Calculations on the reaction HfCp2Me2 → Hf(C5H5)2Me* + Me* (HfCp2Me2 = bis(cyclopentadienyl)dimethylhafnium) on clean Pt(111) (1.07 nm² of surface per supercell) with RPBE//r²SCAN+rVV10 (remark: r2SCAN+rVV10 missed its lab check on barriers; a lower path may exist; its electronic state is in doubt) yield a transition-state energy (relative to the separated reactants) of 1.25 eV.
Calculations on the reaction Si-CH3 + NH3 → Si-NH2 + CH4 of one molecule with one Si-CH3 bond in a-SiCN:H (39 at.% H, Si₃₆N₂₂C₂₈H₅₄) (representative scissile bond of 1.87 Å, attacked Si center bearing 2 N and 2 C, departing C bearing 3 H and 1 Si, angled 107°, 111° and 115° from that bond) with r²SCAN+rVV10 (remark: barely checked against measurements; the glass is a bond-switching model; probably about 0.2 eV too low, to judge by coupled cluster on molecules) yield a transition-state energy (relative to the free gas and the empty glass) of 2.26 eV.
Calculations on the reaction [C6H4N3]* + Mo(CO)6 → [C6H4N3]Mo(CO)5* + CO at a full inhibitor layer of benzotriazole (bound by benzotriazole + OH* → C6H4N3* + H2O; 2.1 per nm²), less one molecule per cell, on amorphous SiO2 with 4.1 OH per nm² (1.45 nm² cell) with optB88-vdW//r²SCAN+rVV10 (remark: not checked against measurements; from a constrained structure, not a true saddle; one patch of a glass that a learned potential made; the reference layer relaxed to a lower form; the slab has a lower form) yield a transition-state energy (relative to the separated reactants) of 0.68 eV and an activation barrier (from the adsorbed state) of 1.45 eV.
With r²SCAN+rVV10, we obtain for the reaction [C2H3O2]* + Mo(cht)(CO)3 → [C2H3O2]Mo(cht)(CO)2* + CO (Mo(cht)(CO)3 = tricarbonyl(cycloheptatriene)molybdenum) at a full inhibitor layer of acetic acid (bound by AcOH → C2H3O2* + ½ H2; 5.6 per nm²), less one molecule per cell, on clean (100) surface of TiN (1.78 nm² of surface per supercell) (remark: not checked against measurements; a spectator ligand has slipped on or left its metal; an unconfirmed saddle) a transition-state energy (relative to the separated reactants) of 1.38 eV and an activation barrier (from the adsorbed state) of 2.54 eV.
Calculations on the reaction [C5H4N]* + Mo(PhEt)2 → [C5H4N]Mo(PhEt)* + PhEt (Mo(PhEt)2 = bis(ethylbenzene)molybdenum) at a full inhibitor layer of pyridine (bound by pyridine → C5H4N* + ½ H2; 4.7 per nm²) on bare W(110) (1.48 nm² cell) with r²SCAN+rVV10 (remark: not checked against measurements; a structure isn't fully relaxed; from a constrained structure, not a true saddle) yield a transition-state energy (relative to the separated reactants) of 4.33 eV.
Calculations on the reaction [C4H10O3P]* + HfCp(NMe2)3 → NMe2* + [C4H10O3P]Hf(C5H5)(NMe2)2* (HfCp(NMe2)3 = (cyclopentadienyl)tris(dimethylamido)hafnium) at a full inhibitor layer of butylphosphonic acid (bound by BuPO3H2 → PC4H10O3* + ½ H2; 5.4 per nm²) on clean Cu(111) (1.48 nm² of surface per supercell) with rev-vdW-DF2//r²SCAN+rVV10 (remark: not checked against measurements; a higher saddle may lie on the way; a surface atom is drawn up, over an unknown barrier; an inhibitor lifts off the surface, over an unknown barrier; from a constrained structure, not a true saddle; the true top may be higher) yield a transition-state energy (relative to the separated reactants) of 0.30 eV and an activation barrier (from the adsorbed state) of 0.79 eV.
Calculations on the reaction N-H* + HfCp(NMe2)3 → N-Hf(C5H5)(NMe2)2* + HNMe2 (HfCp(NMe2)3 = (cyclopentadienyl)tris(dimethylamido)hafnium) at a full inhibitor layer of pivalic acid (bound by tBuCOOH + NH2* → C5H9O2* + NH3; 3.4 per nm²) on amorphous Si₃N₄ film surface with NH₂ and NH site densities of 4.3 and 4.3 nm⁻², respectively (1.16 nm² of surface per supercell) with r²SCAN+rVV10 (remark: not checked against measurements; from a constrained structure, not a true saddle; its edge-sharing tetrahedra may be unusually reactive; one patch of a glass that a learned potential made; the slab has a lower form) yield a transition-state energy (relative to the separated reactants) of 9.48 eV, an activation barrier (from the adsorbed state) of 10.23 eV and a shift of the transition-state energy by the inhibitor (inhibited less uninhibited surface, each at its best site) of 9.96 eV.
Calculations on the reaction O-H* + HfCl4 → O-HfCl3* + HCl at a full inhibitor layer of butylphosphonic acid (bound by BuPO3H2 + OH* → PC4H10O3* + H2O; 3.4 per nm²) on amorphous TiO₂ with 4.1×10¹⁴ OH/cm² (1.46 nm² of surface per supercell) with HSE06-D3(BJ)//r²SCAN+rVV10 (remark: not checked against measurements; a surface atom is drawn up, over an unknown barrier; from a constrained structure, not a true saddle; one patch of a glass that a learned potential made) yield a transition-state energy (relative to the separated reactants) of 1.57 eV, an activation barrier (from the adsorbed state) of 3.24 eV and a shift of the transition-state energy by the inhibitor (inhibited less uninhibited surface, each at its best site) of 3.24 eV.
Calculations on the reaction [C2H5O]* + Hf(NMe2)4 → NMe2* + [C2H5O]Hf(NMe2)3 (Hf(NMe2)4 = tetrakis(dimethylamido)hafnium) at a full inhibitor layer of ethanol (bound by EtOH → C2H5O* + ½ H2; 5.4 per nm²) on bare Co(0001) (1.47 nm² cell) with optB88-vdW//r²SCAN+rVV10 (remark: not checked against measurements; an unconfirmed saddle) yield a transition-state energy (relative to the separated reactants) of 1.35 eV and an activation barrier (from the adsorbed state) of 2.20 eV.
With r²SCAN+rVV10, we obtain for the reaction O-[C5H13O2Si]* + MoO2Cl2 → O-MoO2Cl* + [C5H13O2Si]Cl* at a full inhibitor layer of trimethoxy(propyl)silane (bound by Si(nPr)(OMe)3 + H* → SiC5H13O2* + CH4O; 2.3 per nm²), less one molecule per cell, on hydroxylated monoclinic ZrO₂(-111) facet bearing 4.5 bridging OH groups per square nanometer (1.33 nm² of surface per supercell) (remark: not checked against measurements) a transition-state energy (relative to the separated reactants) of -0.36 eV, an activation barrier (from the adsorbed state) of 2.15 eV and a reaction energy (from the separated reactants to the adsorbed products) of -1.43 eV.
With rev-vdW-DF2//r²SCAN+rVV10, we obtain for the reaction Mo(CO)6 → Mo(CO)5* + CO at a full inhibitor layer of butyl(dimethylamino)dimethylsilane (bound by SiMe2(nBu)(NMe2) + H* → SiC6H15* + C2H7N; 2.7 per nm²), less one molecule per cell, on amorphous Al2O3 with 7.2 OH per nm² (1.11 nm² cell) (remark: not checked against measurements; one patch of a glass that a learned potential made; the reference layer relaxed to a lower form; the slab has a lower form) a transition-state energy (relative to the separated reactants) of 1.42 eV, an activation barrier (from the adsorbed state) of 1.82 eV, a reaction energy (from the separated reactants to the adsorbed products) of 0.56 eV and a reaction energy (from the separated reactants to the separated products) of 0.70 eV.
With optB88-vdW//r²SCAN+rVV10, we obtain for the reaction TiCl4 → TiCl3* + Cl* at a full inhibitor layer of (dimethylamino)trimethylsilane (bound by SiMe3(NMe2) → SiC5H14N* + ½ H2; 1.9 per nm²), less one molecule per cell, on clean Ru(0001) (1.57 nm² of surface per supercell) (remark: not checked against measurements; an unconfirmed saddle) a transition-state energy (relative to the separated reactants) of -2.72 eV, an activation barrier (from the adsorbed state) of 0.43 eV and a shift of the transition-state energy by the inhibitor (inhibited less uninhibited surface, each at its best site) of -0.05 eV.